Computed values

Compound, Space group, Method, K0 [GPa]
CN2Si2Zn, P6_3mc, r2SCAN+rVV10, 216
CoGa3O6, P2_1/m, DFT (r2SCAN), 190
CsN3O3Zr4, P2_1/m, DFT (r2SCAN), 90
NaNbO5Si, P2_1/c, DFT (r2SCAN), 91
Cu17S10Te3, C2, DFT (r2SCAN), 78
Al4Sb2Te3, Imm2, r2SCAN+D4, 37
CNbTa, P-3m1, DFT (r2SCAN), 253
Hf3Li2N6Sc2, R-3m, DFT (r2SCAN), 195
N2SiZn, Pca2_1, DFT (r2SCAN), 216
OSe3Si, P3_1, r2SCAN+rVV10, 11
HfN2Th, R-3m, DFT (r2SCAN), 217
CuMg2InTe4, I-42m, DFT (r2SCAN), 42